First-principles data

| Formula | Symmetry | System | Functional | Remark | Result |
|---|---|---|---|---|---|
| Ga2AlB2As5 | Cm | +0.5% biaxial strain in the (010) plane | PBEsol | - | energy relative to the unstrained structure 0.573 meV per atom; average of the two in-plane principal stresses (tension taken as positive) 1.076 GPa |
| Pb5HgS6 | C2/m | +1.6% biaxial strain in the (001) plane | PET-MAD-S 1.6 (machine-learned potential) | - | energy relative to the unstrained structure 3.047 meV per atom; average of the two in-plane principal stresses (tension taken as positive) 1.153 GPa |
| NaAuO2 | Cmcm | +1% uniaxial strain along [010] | PET-OMat-S (machine-learned potential) | - | energy relative to the unstrained structure 0.405 meV per atom; uniaxial stress σ (positive in tension) 0.806 GPa |
| LaYNi4Ga2 | P-6m2 | +1.2% biaxial strain in the (0001) plane | SevenNet-0 (machine-learned potential) | - | energy relative to the unstrained structure 2.060 meV per atom; average of the two in-plane principal stresses (tension taken as positive) 1.542 GPa |
| La2NiGa10 | I4/mmm | +2% biaxial strain in the (100) plane | PBEsol | doubtful | energy relative to the unstrained structure 4.337 meV per atom |
| Ti4N3SO | Cm | +0.8% biaxial strain in the (001) plane | PET-OMat-S (machine-learned potential) | - | energy relative to the unstrained structure 1.722 meV per atom; average of the two in-plane principal stresses (tension taken as positive) 2.803 GPa |
| WN | P63mc | +0.8% biaxial strain in the (0001) plane | PET-OMAD-S (machine-learned potential) | - | energy relative to the unstrained structure 2.129 meV per atom; average of the two in-plane principal stresses (tension taken as positive) 4.149 GPa |
| Ga2Al4P3Sb3 | P-4m2 | -3.6% biaxial strain in the (001) plane | MACE-MPA-0 (machine-learned potential) | - | energy relative to the unstrained structure 18.51 meV per atom; average of the two in-plane principal stresses (tension taken as positive) -3.279 GPa |
| In3AlP2Sb2 | Amm2 | +2% uniaxial strain along [100] | PET-OMAD-S (machine-learned potential) | - | energy relative to the unstrained structure 2.367 meV per atom; uniaxial stress σ (positive in tension) 1.319 GPa |
| In3Al2P2Sb3 | R3m | +1.2% uniaxial strain along [1-100] | SOGGA | - | energy relative to the unstrained structure 0.673 meV per atom; uniaxial stress σ (positive in tension) 0.756 GPa |
| W2Fe6SiGe3 | I4mm | +2.4% biaxial strain in the (001) plane | r²SCAN | doubtful | energy relative to the unstrained structure 17.12 meV per atom |
| Al3GaBP5 | Cm | -2% uniaxial strain along [001] | GFN1-xTB (tight binding) | - | energy relative to the unstrained structure 1.969 meV per atom; uniaxial stress σ (positive in tension) -1.593 GPa |
| SnPt3S8 | C2/m | -1.2% biaxial strain in the (100) plane | r²SCAN+rVV10 | - | energy relative to the unstrained structure 3.695 meV per atom; average of the two in-plane principal stresses (tension taken as positive) -2.470 GPa |
| α-CF4 | C2/c | +1.5% biaxial strain in the (001) plane, other dimensions held | r²SCAN+rVV10 | - | energy relative to the unstrained structure 0.395 meV per atom; average of the two in-plane principal stresses (tension taken as positive) 0.332 GPa |
| TaMo15 | Pm-3m | +1.5% biaxial strain in the (001) plane | HSE12 | doubtful | energy relative to the unstrained structure 12.35 meV per atom |
| Ba2Li6In | P-3m1 | +3% uniaxial strain along [0001] | PET-OMat-S (machine-learned potential) | - | energy relative to the unstrained structure 1.567 meV per atom; uniaxial stress σ (positive in tension) 0.558 GPa |